crystal  space group  case  functional  remark  E_vac − E_CBM [eV]
C2Si  P3m1  (11-20) surface plane, t_film = 8.8 Å  HSE03  doubtful: the step to a band edge, which was taken from another method's bands, may not hold here  4.81